First-principles data

hexagonal boron nitride containing substitutional carbon at B(-1,0), B(1,1), N(0,0) and N(1,0), oxygen at N(0,-1) and beryllium at B(0,-1) under a strain of (−1%, −1%)
functional: ΔSCF with r²SCAN (spin-purified singlet)
zero-phonon line (ZPL): 2.515 eV

OV⁰ in 3C-SiC at (+0.5, +0.5, −2)% strain
functional: ΔSCF r²SCAN
zero-phonon line (ZPL): 1.087 eV